Calculated properties

Br5 Cs2 In1 (P4/mmm) was studied in PET-OMat-S (machine-learned potential) (remark: without LO-TO splitting), where its maximum zone-center phonon frequency (no LO-TO splitting) equals 182 cm⁻¹. Within r2SCAN, Al2 Ga2 Mg1 O8 Zn1 (Imm2) (under biaxial strain of -1.5% in the (001) plane) (remark: doubtful) is found to have a hole effective mass (harmonic mean over directions) of 1.677 m₀.